At the DFT (PBEsol) level, ordered Si0.5Sn0.5 (P-6m2) shows a mass density of 4.542 g/cm3, an average distance from each atom to its closest neighbor of 2.479 Å, an a-axis lattice constant of 4.220 Å, a unit-cell parameter c of 6.961 Å and a mean distance d_avg of the 4 nearest atoms from the Sn site of 2.650 Å.
According to DFT (PBEsol), C1 N1 Ti2 (P4/nmm) ((2+2) SL) has a mass density of 5.271 g/cm3, an average distance from each atom to its closest neighbor of 2.096 Å, an a-axis lattice constant of 3.001 Å, a unit-cell parameter c of 8.517 Å, an average nearest-neighbor distance around C (CN = 6) of 2.117 Å and an average nearest-neighbor distance around N (CN = 6) of 2.132 Å.